formula	space group	functional	modulus of rigidity (Hill average) [GPa]	Hill-averaged Young's modulus [GPa]	elastic constant C11 [GPa]	elastic constant C12 [GPa]	elastic constant C13 [GPa]	elastic constant C33 [GPa]	expt.
ScAlO₃	R3̄	PET-OMat-S (machine-learned potential)	101.3	258.9	352.3	158.8	105.7	315.2	ScAlO3 (perovskite, Pnma): shear modulus = 140 GPa (isotropic aggregate)
KNaHgTe₂	I4̄m2	DFT-LDA	6.68	18.37	45.13	12.53	15.15	43.03	-
Zn₂BiSbO₆	R3̄	SevenNet-0 (machine-learned potential)	42.73	115.4	221.4	113.5	94.40	146.8	-
ordered Mg₀.₇₅Cd₀.₂₅O	P6̄m2	SevenNet-0 (machine-learned potential)	38.22	103.1	153.2	113.7	78.79	176.5	-